C13H15NO3 in P-1
functional: r2SCAN+rVV10
per-atom electron population of the occupied C(2p) states: 2.7
centroid of the occupied C 2p PDOS (E_VBM = 0): -4.70 eV
per-atom electron population of the occupied H(1s) states: 0.7
centroid of the occupied H 1s PDOS (E_VBM = 0): -5.04 eV
per-atom electron population of the occupied O(2p) states: 4.5
centroid of the occupied O 2p PDOS (E_VBM = 0): -3.59 eV

yttrium zirconium arsenide YZrAs in P4/nmm
functional: r2SCAN
per-atom electron population of the occupied As(4p) states: 3.8
As 4p-band center vs. EF (occupied states): -3.72 eV